First-principles data

compound, system, theory, remark, number of electrons that the defect gives the bottom electrode's own atoms (Bader), number of electrons that the defect gives the top electrode's own atoms (Bader), Bader charge of the moved O [e], depth of the moved O past the electrode's first metal plane [Å]
shorted MFM stack of IrAl(110)/o-Hf0.5Zr0.5O2(001) (Pca21)/IrAl(110), "8 cation planes thick, ordered alloy, CsCl-type IrAl strained to fit the film, abrupt single-domain model, polarization counted from cubic fluorite, polarized from bottom to top, with one O moved from the film's outermost layer into the electrode at the bottom interface, one per 79 Å², neutral cell", r2SCAN+rVV10, not checked against measurements, -0.43, 0.04, -1.42, 0.75